Computed values

When an O vacancy near the interface of SiO2 on Si0.75Ge0.25(110) strained to Si (0.3 Å into the amorphous SiO2 from interface 1) is calculated with r2SCAN (remark: one site in one model; one charge is only metastable; includes a wider rearrangement of the stack; the same calculation in HSE06 missed its lab check), the trap energy E$_T$ − E$_V$ for the 0/-1 transition, with respect to the Si$_{0.75}$Ge$_{0.25}$ valence band is 2.21 eV, the trap energy E$_T$ − E$_V$ for the 0/-2 transition, with respect to the Si$_{0.75}$Ge$_{0.25}$ valence band is 1.46 eV and the trap energy E$_T$ − E$_V$ for the -1/-2 transition, with respect to the Si$_{0.75}$Ge$_{0.25}$ valence band is 0.71 eV.